Calculated properties

crystal; space group; system; method; shortest distance from Ru to the nearest Ru [Å]; shortest distance from Ru to the nearest Rh [Å]; shortest distance from Rh to the nearest Rh [Å]
Rh; Fm-3m; randomly distributed substitutional Ru on Rh sites, 25.0 for every 100 atomic sites of the perfect crystal; PBEsol; 2.58; 2.61; 2.63